First-principles data

PBEsol gives Pt2MgGa [P4/mmm] a direction-averaged ρλ of 12.82 10⁻¹⁶ Ω m², a basal-plane ρλ of 13.35 10⁻¹⁶ Ω m², a ρ0 × λ (∥ c) of 11.87 10⁻¹⁶ Ω m², a Poisson's ratio (Voigt–Reuss–Hill average) of 0.336, a longitudinal sound speed in the polycrystalline material of 4.205 km/s and an isotropic aggregate VS of 2.089 km/s.